DyN4Sm2Y (P2/m, #10) was studied in r2SCAN meta-GGA, where its m*h,b equals 0.47 m_e, its valence-band hole effective mass at an angle of 2° to the reciprocal axis a* equals 0.50 m_e and its valence-band hole effective mass at an angle of 2° to c equals 0.51 m_e.
Cu2Ga2Pt (C2/m, #12) was studied in r2SCAN meta-GGA, where its heat of formation equals -0.31 eV/atom.